Computed values

Q: What does r2SCAN with semicore states give for an O atom (bonded to 3 Ga at 1.84 to 1.89 Å) in amorphous InGaZnO4 quenched at 3 K/ps (undefected host, quenched structure no. 7) (remark: such values missed their lab check; a learned potential made the glass)?
A: The ¹⁷O C_Q is 5.08 MHz.

Task: estimate the HSE06 on r2SCAN geometries result for an O atom (bonded to 3 Ga at 1.85 to 1.90 Å) (the lower in coupling of 2 such) in a-InGaZnO (In:Ga:Zn = 2:3:1) (undefected host, quenched structure no. 1) (remark: such values missed their lab check; a learned potential made the glass).
Answer: ¹⁷O C_Q 5.53 MHz